Computed values

* amorphous mixed oxide of indium, gallium and zinc in the atomic proportions 3:2:1, O atom (neighbours Ga at 1.88 Å (which has 6 O), In at 2.19 Å (6 O), In at 2.20 Å (6 O)), pristine, quenched model 5, 1 eV broadening, energies calibrated against the measured ZnO peak: LAK with a full core hole on r2SCAN geometries (remark: not checked against measurements; a learned potential made the glass) O K-edge absorption cross section at the 1st of 2 peaks 1.05 Mb, O K-edge XAS intensity at the top of peak 2 of 2 (as a cross section) 0.91 Mb
* amorphous mixed oxide of indium, gallium and zinc in the atomic proportions 1:4:1, O atom (neighbours Ga at 1.85 Å (which has 4 O), Zn at 1.89 Å (4 O), In at 2.05 Å (5 O); 3.82 Å from the defect) at an O vacancy (charge +2; the missing O was bonded to 1 In and 2 Ga; nearest metals Ga at 1.7 Å, Ga at 2.1 Å, In at 2.8 Å, Zn at 3.0 Å and Ga at 3.4 Å), spectrum broadened by 1 eV, photon energies calibrated using the experimental ZnO peak: r2SCAN with a full core hole (remark: not checked against measurements; a learned potential made the glass) O K-edge absorption cross section at the 1st of 5 peaks 0.87 Mb, O K-edge XAS intensity at the top of peak 2 of 5 (as a cross section) 0.73 Mb, oxygen K-edge X-ray absorption cross section at peak 3 of 5 0.61 Mb, oxygen K-edge X-ray absorption cross section at peak 4 of 5 0.68 Mb, oxygen K-edge X-ray absorption cross section at peak 5 of 5 0.69 Mb